Calculated properties

Crystal, Space group, Method, Logarithmic derivative of the magnetic moment with respect to volume, K [GPa]
Ag3GeF8, C222, DFT-r2SCAN, 0.02, 22.3